Computed values

compound, symmetry, case, theory, remark, ¹⁷O Fermi contact term [MHz], "axial component of the ¹⁷O hyperfine tensor, (A∥ − A_iso)/2 [MHz]", ¹⁷O CQ [MHz], spin-up minus spin-down electron count in the atom's Voronoi cell [electrons]
rocksalt MgO, -, "Li substituting for Mg complexed with Li substituting for Mg, charge -1, spin 1/2, about C2v symmetry, nucleus: O with 6 Mg at 2.10 to 2.17 Å, 2.78 Å from the atom with the most spin", PBEsol on HSE06 geometries, "HSE06, which gave the structure, may spread the hole too far", -6.46, -16.2, -1.80, 0.103
HfZrO4, "Pc, no. 7", "Zn substituting for Hf, polar orthorhombic phase, Hf and Zr in alternate (001) planes, charge -1, spin 1/2, about C1 symmetry, nucleus: O with 2 Hf at 2.02 to 2.22 Å and 1 Zr at 2.17 Å, 2.59 Å from the atom with the most spin", PBEsol on HSE06 geometries, this charge is never the stable one, -9.58, -18.1, 1.69, 0.115